DFT results

compound  symmetry  system  theory  remark  E_surf [J m⁻²]
thortveitite-type Sc2Ge2O7  C2/m  (110) surface, 5.1 Å film  r2SCAN  -  1.05
ordered Hf0.5Ti0.5S2(001) slab  P2_1  12.2 Å thin film  BLYP  doubtful: it includes the strain energy of another functional's geometry  0.81
Ni6CoFe3(010) slab  P2_1/m  4.0 Å thin film  WC  doubtful: it includes the strain energy of another functional's geometry  2.70
Pt4NiAg  P4/mmm  (101) surface, 10.7 Å film  PBEsol  -  2.06